Calculated properties

Q: What does DFT-HSE06 give for the (010) surface of In4GaPAs4 (Cm) (4.2 Å film)?
A: The calculated Eg^dir is 2.369 eV.

Task: estimate the DFT (LDA) result for a free-standing 2D crystal of ZrSnSe₄ (zirconium tin selenide) (Cmc2₁, orthorhombic) (2 layers).
Answer: calculated Eg^dir 0.656 eV

Q: What does DFT-HSE06 give for Ag₂HgGeS₃Se(0 1 0) (Cm, monoclinic) (7.9 Å film)?
A: The calculated Eg^dir is 2.486 eV.

Task: estimate the DFT-r2SCAN result for RbAg3Te2 (C2/m).
Answer: calculated Eg^dir 0.674 eV

Q: What does DFT-HSE06 give for the (0 0 1) facet of CsGaBr₄ (cesium gallium bromide) (Pnma, orthorhombic) (10.0 Å film)?
A: The calculated Eg^dir is 4.895 eV.

Task: estimate the DFT-HSE06 result for MgCd3SeTe3 (P3m1).
Answer: calculated Eg^dir 1.405 eV and directionally averaged hole effective mass (harmonic mean) 0.324 m0

In the lab, GeO2 (rutile, P42/mnm) shows a band gap of 4.6 eV.
Q: What does DFT-r2SCAN give for GeO₂ (C2/m, monoclinic)?
A: The calculated Eg^dir is 3.167 eV.

In experiments on bulk CsMgI3 (CsNiCl3 type, P63/mmc), the band gap is 4.8 eV (approximate value).
Task: estimate the sX-LDA result for the (10-10) facet of CsMgI₃ (cesium magnesium iodide) (P6₃/mmc, hexagonal) (7.0 Å film).
Answer: calculated Eg^dir 4.099 eV

Q: What does GW (G0W0@PBEsol) give for SrAu₂SiSe₄(0 1 0) (I222, orthorhombic) (11.6 Å film)?
A: The calculated Eg^dir is 2.645 eV.

Task: estimate the DFT-PBEsol result for the (010) surface of Cu2HgGeS3Te (Cm) (11.9 Å film).
Answer: calculated Eg^dir 0.565 eV

Q: What does WC give for tetragonal NaAlH₄(1 0 1) (4.5 Å film)?
A: The calculated Eg^dir is 4.883 eV.

Task: estimate the HSE12s result for CuGaSTe (Cc, monoclinic).
Answer: calculated Eg^dir 1.855 eV

Q: What does DFT-HSE06 give for Pb2CdSeTe2 (P3m1)?
A: The calculated Eg^dir is 1.208 eV and the directionally averaged hole effective mass (harmonic mean) is 0.538 m0.

Q: What does DFT-HSE06 give for Cd₂HgSeTe₂ (Cmc2₁, orthorhombic)?
A: The calculated Eg^dir is 0.955 eV and the directionally averaged hole effective mass (harmonic mean) is 0.230 m0.

Task: estimate the HISS result for the (1 1 0) facet of InNbO₄ (indium niobium oxide) (C2/m, monoclinic) (11.1 Å film).
Answer: calculated Eg^dir 5.859 eV

Task: estimate the DFT-HSE06 result for a (10-10)-oriented film of Na₃Sr₃Sb₂Bi (about 14 Å thick (on the ordered crystal's own axes)).
Answer: calculated Eg^dir 0.867 eV

Q: What does DFT-HSE06 give for MgGaAs (C2) (remark: doubtful)?
A: The calculated Eg^dir is 0.734 eV.

Task: estimate the GW (G0W0@PBEsol) result for the (010) surface of NaLiTe (Pnma) (6.8 Å film).
Answer: calculated Eg^dir 3.771 eV

Q: What does HSE06+D3 give for a sheet of TlCl2Br (Cm) (2 layers)?
A: The calculated Eg^dir is 2.991 eV.

Q: What does HSEsol give for a free-standing 2D crystal of Sc₂BiSbTe₆ (Pm, monoclinic) (2 layers)?
A: The calculated Eg^dir is 0.303 eV.

Q: What does HSE06+D3 give for TlOCl (Pmmn, orthorhombic)?
A: The calculated Eg^dir is 2.363 eV.

Q: What does PBEsol+D3(BJ) give for the (100) surface of Ba5SSe4 (Immm) (4.6 Å film)?
A: The calculated Eg^dir is 2.482 eV.

When GaP0.6As0.4 (alloy, F-43m) is measured, the smallest direct gap is 2.16 eV (polycrystal, 1e+17 carriers per cm³, 300 K, electroreflectance).
Q: What does HSE06@PBE give for ordered GaP₀.₆As₀.₄(1 0 0) (C2, monoclinic) (4.4 Å film)?
A: The calculated Eg^dir is 0.633 eV.

Task: estimate the DFT-r2SCAN result for the (100) surface of Ga3Al2P5 (Imm2) (5.8 Å film).
Answer: calculated Eg^dir 0.962 eV

Q: What does PBEsol+D3(BJ) give for SrLaAuSTe2 (Cmcm)?
A: The calculated Eg^dir is 0.794 eV.

Q: What does DFT-HSE06 give for the (100) surface of BaMg2O3 (Immm) (5.3 Å film)?
A: The calculated Eg^dir is 3.174 eV.

Task: estimate the DFT-HSE06 result for a free-standing 2D crystal of SiSb₂Te₄ (R-3m, rhombohedral) (1 layer).
Answer: calculated Eg^dir 0.928 eV

Q: What does DFT-HSE06 give for the (1 0 0) facet of Rb₂PdH₄ (rubidium palladium hydride) (I4/mmm, tetragonal) (12.0 Å film)?
A: The calculated Eg^dir is 3.823 eV.

Q: What does PBEsol+U give for Sr₂ZnNAs(1 0 0) (P2₁/m, monoclinic) (6.5 Å film)?
A: The calculated Eg^dir is 0.368 eV.

Task: estimate the vdW-DF3-opt2 result for Zn₆S₅Te(1 0 0) (C2, monoclinic) (5.8 Å film).
Answer: calculated Eg^dir 1.790 eV

Task: estimate the DFT-HSE06 result for the (10-10) facet of AuRhO₂ (gold rhodium oxide) (P6₃/mmc, hexagonal) (8.0 Å film).
Answer: calculated Eg^dir 1.089 eV

Task: estimate the HSE12s+SOC result for the (0 1 0) facet of ZnBi₂O₄ (zinc bismuth oxide) (C2/m, monoclinic) (6.8 Å film).
Answer: calculated Eg^dir 3.428 eV